crystal & symmetry & system & method & volume per atom [Å³/atom] \\
\hline
PrScCdH7 & C2/m & without spin polarization & r2SCAN+rVV10 & 10.0 \\